Simulation summary

* W2NiB2 [Immm], r2SCAN structure, axes a < b < c: DFT (PBEsol) ballistic conductance per unit area across the (001) plane 0.431 ×10¹⁵ S/m², ballistic conductance per unit area across the (100) plane 0.427 ×10¹⁵ S/m², ballistic conductance per unit area across the (010) plane 0.439 ×10¹⁵ S/m², ballistic conductance per unit area across the (110) plane 0.443 ×10¹⁵ S/m², ballistic conductance per unit area across the (101) plane 0.428 ×10¹⁵ S/m², ballistic conductance per unit area across the (011) plane 0.438 ×10¹⁵ S/m²
* Au3In [Pmmn], r2SCAN structure, axes a < c < b: HSE06 hybrid DFT ballistic conductance per unit area across the (111) plane 0.804 ×10¹⁵ S/m²